amorphous In-Ga-Zn oxide (In:Ga:Zn = 1:1:4), Ga atom (bonded to 4 O; 2.94 Å from the defect) at an O vacancy (charge +2; the missing O was bonded to 1 In, 1 Ga and 2 Zn; nearest metals Zn at 2.1 Å, Zn at 2.3 Å, Ga at 2.3 Å, In at 2.6 Å and Ga at 2.9 Å) / r²SCAN (remark: such values missed their lab check; a learned potential made the glass) / nuclear quadrupole coupling constant C_Q of ⁷¹Ga: -12.4 MHz / quadrupolar asymmetry parameter ηQ: 0.54
A-La₂O₃, lanthanum-site cobalt, charge +1, spin 5/2, about C3v symmetry, nucleus: O with 1 Co at 1.84 Å and 3 La at 2.40 Å, 1.84 Å from the atom with the most spin / r2SCAN on HSE06 geometries / CQ(¹⁷O): -3.13 MHz / site spin magnetisation (Voronoi-cell integration): 0.344 electrons
Rh in place of one Si atom 0.6 Å below the Co/Si-terminated CoSi(100) surface / r2SCAN+rVV10 on rescaled rev-vdW-DF2 geometries (remark: the same calculation in rev-vdW-DF2 missed its lab check on pure metals; the slab may have a lower magnetic state) / seg. energy (ref. like site at depth 4.4 Å, negative favors this site): -0.58 eV
HfZrO₄ (Pc), complex formed by an interstitial hydrogen atom and an oxygen vacancy, O site, 1 Hf + 2 Zr neighbours at a mean 2.11 Å, net moment 1 μB at charge -2 and 0 μB at charge -3 / r²SCAN (remark: one charge would lose its carrier to a band; from an extrapolated curve; such barriers missed their lab check, and real ones can be far lower) / nonradiative electron capture barrier in the Marcus approximation, charge state -2 before capture: 0.29 eV
a-GaZnO (Ga:Zn = 1:1), O atom (neighbours Ga at 1.84 Å (which has 5 O), Ga at 1.88 Å (4 O), Zn at 1.96 Å (4 O)), defect-free, melt-quenched sample 3, broadened by 1 eV, energy scale aligned to the experimental peak of ZnO / LAK with a full core hole on r2SCAN geometries (remark: such values missed their lab check; a learned potential made the glass) / leading-edge position of the O K-edge XAS at σ_abs = 0.25 Mb: 531.96 eV / center of gravity of the O K-edge absorption from 528 to 548 eV: 539.13 eV / position of the 1st of 4 absorption peaks at the O K edge: 534.8 eV / position of the 2nd of 4 oxygen K-edge absorption peaks: 538.2 eV / energy of the 3rd of 4 absorption maxima at the oxygen K edge: 541.7 eV / O K-edge NEXAFS peak position (4th of 4): 547.1 eV
β-Si₃N₄(101̄0) with surface group densities of 4.5 nm⁻² for NH₂ and 4.5 nm⁻² for NH, etch step (*N)3SiF + HF(g) → (*N)2SiF2 + *NH (HF breaking the Si-N back bond), lateral cell size: 1.32 nm² / transition-state theory on RPBE//r2SCAN+rVV10 (remark: r2SCAN+rVV10 missed its lab check on barriers; a higher saddle may lie on the way) / log10 reaction rate (s⁻¹ per free site, from gas, 1 Torr, 250 °C): -9.7 / log10 reaction rate (s⁻¹ per free site, from gas, 1 Torr, 600 °C): -4.8 / common logarithm of the rate coefficient in s⁻¹ for crossing the barrier from the adsorbed state at 25 °C: -18.6 / common logarithm of the rate coefficient in s⁻¹ for crossing the barrier from the adsorbed state at 250 °C: -5.3 / common logarithm of the rate coefficient in s⁻¹ for crossing the barrier from the adsorbed state at 600 °C: 1.9
a-InGaO (In:Ga = 1:5), Ga atom (bonded to 5 O; 2.81 Å from the defect) at interstitial H (charge +1; as a hydroxyl; nearest metals Ga at 2.4 Å, Ga at 2.5 Å, Ga at 2.6 Å, In at 2.8 Å and Ga at 2.8 Å) / HSE06 on r2SCAN geometries (remark: such values missed their lab check; a learned potential made the glass) / nuclear quadrupole coupling constant C_Q of ⁷¹Ga: -14.7 MHz
the reaction Ti(CH3)2Cp2* → Ti(cyclo[CCHCHCHCH])(CH3)2(Cp)* + H* on Si-terminated C54-TiSi2(111) precovered with 7.7 CH3 per nm², 1.82 nm² cell / r2SCAN+rVV10//rev-vdW-DF2 (remark: the same calculation in rev-vdW-DF2 missed its lab check on clean surfaces' barriers; the surface itself rearranges) / activation barrier relative to the adsorbed reactant: 2.69 eV / transition-state energy relative to the gas-phase reactant: 2.06 eV
Si(100)-(2×1), with one H on each dimer atom, etch step I(g) → I (on its neighbour Si), with the surface's Si-Si (the named bond) parted, and Si-H formed (the first reaction of I• near the Si-Si dimer bond of (*Si)2(*SiH)SiI), 1.18 nm² cell / HSE06-D3(BJ)//r2SCAN+rVV10 with a ωB97M-V cluster correction (remark: r2SCAN+rVV10 missed its lab check on barriers; a barrierless path may exist; another bond may react more easily; semilocal DFT tends to lower or remove radicals' barriers; the etchant has already bound at the start; the saddle covers only part of the step; the saddle may be that of another motion) / reverse activation energy: 0.26 eV
w-AlN, complex formed by aluminum-site lithium and aluminum-site gallium, charge -2, atom: Ga with 4 N at 1.88 to 1.98 Å, part of the defect / PBEsol ΔSCF on r2SCAN geometries (remark: such values missed their lab check, which had only other elements) / Ga 2p core-level binding energy shift relative to substitutional Ga on the Al site in charge state 0: -1.13 eV
Mo atom dissolved interstitially in amorphous Zr₂Al₂O₇, charge q = +3, EF − E_VBM = Eg/2, mean of the per-cell minimum-energy sites / r²SCAN (remark: not checked against measurements; a learned potential made the glass) / E_sol (ref. bulk Mo): 0.53 eV
an extra S atom in amorphous TiSi, mean over cells, without zero-point energy / r²SCAN (remark: not checked against measurements; a site's energy may be too low, if the glass itself settled; a most stable site has a host atom moved to another place, and a lower one may have been missed; a learned potential made the glass) / energy of solution per solute atom at the most favorable site with respect to gas-phase triplet S₂: -2.21 eV
the reaction Al(CH3)2Cl* → Al(CH3)2* + Cl* on Al-terminated θ-CuAl2(001) precovered with 8.2 Cl per nm², 1.46 nm² cell / optB88-vdW//rev-vdW-DF2 (remark: the same calculation in rev-vdW-DF2 missed its lab check on clean surfaces' barriers; the surface itself rearranges; the layer rearranges into a higher form than its reference, and a lower one may exist; only an estimate, as no saddle converged; it binds differently on the clean surface) / transition-state energy relative to that on the clean surface, both referenced to the gas phase: 1.85 eV
amorphous Ga-Zn oxide (Ga:Zn = 2:1), O atom (bonded to 2 Ga and 1 Zn; 3.35 Å from the defect) at an O vacancy (charge 0; the missing O was bonded to 2 Ga and 1 Zn; nearest metals Ga at 1.5 Å, Ga at 1.6 Å, Zn at 2.4 Å, Zn at 3.1 Å and Ga at 3.2 Å) / LAK on r2SCAN geometries (remark: such values missed their lab check; a learned potential made the glass; the sign means little, as η is near 1) / ¹⁷O C_Q: 5.05 MHz
a-InGaO (In:Ga = 3:1), O atom (bonded to 4 In at 2.11 to 2.19 Å), undefected host, quenched structure no. 6 / r²SCAN (remark: such values missed their lab check; a learned potential made the glass) / ¹⁷O C_Q: -1.95 MHz / quadrupolar asymmetry parameter ηQ: 0.56
amorphous-phase CaMgSi₂O₆, reaction Si-O + NH3 → Si-NH2 + H-O of one molecule with one Si-O bond, at one 1.6 Å bond picked as typical, with the attacked Si bonded to 4 O, and the leaving O to 1 Si, 1 Mg and 1 Ca at angles of 118° and 144° to the bond / PBE0-D3(BJ) on r2SCAN+rVV10 geometries (remark: barely checked against measurements; a learned potential made the glass; other bonds change too; probably about 0.2 eV too low, to judge by coupled cluster on molecules; the search is unsure in glasses with a metal; leaves out any barrier to the bond's final parting) / reaction barrier measured from the free molecule and the empty glass: 1.96 eV
amorphous In2O3, O atom (bonded to 3 In; 3.95 Å from the defect) at an O vacancy (charge +2; the missing O was bonded to 4 In; nearest metals In at 2.4 Å, In at 2.4 Å, In at 2.4 Å, In at 2.5 Å and In at 3.1 Å) / r²SCAN (remark: such values missed their lab check; a learned potential made the glass) / ¹⁷O C_Q: 4.44 MHz / quadrupolar asymmetry parameter ηQ: 0.63
monoclinic HfO₂ (P2₁/c), complex formed by hafnium-site tin and oxygen-site sulfur, charge +1, spin 1/2, on the O site with 3 Hf at a mean 2.08 Å, about C1 symmetry, nucleus: O with 4 Hf at 2.15 to 2.24 Å, 2.84 Å from the atom with the most spin / HSE06 (remark: this charge is never the stable one) / smallest-magnitude principal value of the ¹⁷O hyperfine tensor: -5.20 MHz / ¹⁷O HFC principal value Aii (second largest in magnitude): -5.25 MHz / largest-magnitude principal value of the ¹⁷O hyperfine tensor: -23.9 MHz / core spin-polarisation contribution to A_iso(¹⁷O): 5.08 MHz
amorphous-phase Al₃O₃N, reaction Al-N + H2 → Al-H + H-N of one molecule with one Al-N bond, reaction at Al having 2 Al–O and 2 Al–N bonds, cleaving a representative 1.85 Å bond to N that is 4-fold coordinated by Al at 85°, 107° and 125° to the cleaved bond / r2SCAN on r2SCAN+rVV10 geometries (remark: the same calculation in r2SCAN+rVV10 missed its lab check on reaction energies; a learned potential made the glass; other bonds change too; the search is unsure in glasses with a metal; the attacked bond doesn't fully break) / reaction energy ΔE referenced to the isolated molecule and the bare glass, negative if favorable: 2.10 eV
reaction Ru(cod)(CO)3* → Ru(cod)(CO)2* + CO* on Ru(0001) precovered with 7.5 CO per nm², 1.59 nm² cell, cod: 1,5-cyclooctadiene / optB88-vdW//rev-vdW-DF2 (remark: the same calculation in rev-vdW-DF2 missed its lab check on clean surfaces' barriers; the top lies below the separated reactants or products) / transition-state energy relative to the gas-phase reactant: -3.29 eV
α-Al₂O₃, complex formed by aluminum-site gallium and oxygen-site chlorine, charge 0, spin 1/2, about C1 symmetry, nucleus: O with 3 Al at 1.83 to 1.93 Å and 1 Ga at 1.98 Å, 1.98 Å from the atom with the most spin / r2SCAN on HSE06 geometries (remark: this charge is never the stable one; the sign means little, as η is near 1) / CQ(¹⁷O): 1.58 MHz
cubic Y₂O₃ (Ia3̄), complex formed by yttrium-site hafnium and yttrium-site aluminum, lowest-energy configuration for each charge state / HSE06 (remark: not checked against measurements) / (0/-) acceptor level above the valence band: 5.37 eV / pressure derivative of the (0/-1) level position above the valence-band maximum: 80 meV/GPa / pressure coefficient of the (0/-1) transition level relative to the conduction band, as depth below the CBM: -51 meV/GPa
a-InGaZnO (In:Ga:Zn = 1:4:1), O atom (bonded to 3 Ga; 2.78 Å from the defect) at an O vacancy (charge +2; the missing O was bonded to 2 Ga and 1 Zn; nearest metals Ga at 2.2 Å, Zn at 2.5 Å, Ga at 2.9 Å, Ga at 3.0 Å and Ga at 3.2 Å) / LAK on r2SCAN geometries (remark: such values missed their lab check; a learned potential made the glass; includes a lasting rearrangement of the glass) / ¹⁷O C_Q: 6.30 MHz
protolysis reaction HI + SiI(CH₃)₂(N(CH₃)₂) → CH₄ + SiI₂(CH₃)(N(CH₃)₂) in the gas phase / PBE0-D3(BJ)//ωB97X-D3(BJ) (remark: the same calculation in ωB97M-V missed its lab check on activation energies) / enthalpic barrier at 298 K from infinitely separated reactants along the singlet reaction path: 150.6 kJ/mol